single Cl-for-Si substitution 4.6 Å deep in the Si/Ti-terminated C54-TiSi₂(131) slab, a < b < c setting by RPBE on rescaled rev-vdW-DF2 geometries (remark: the same calculation in rev-vdW-DF2 missed its lab check on pure metals) → Cl_Si defect formation energy with chemical potentials fixed by gas-phase HCl minus ½ H₂ for Cl and the elemental solid for Si 2.29 eV
gaseous Ni(Me-amd)2, Me-amd: N,N'-dimethylacetamidinate by ωB97M-V//PBE0-D3(BJ) → spin multiplicity of the ground state 1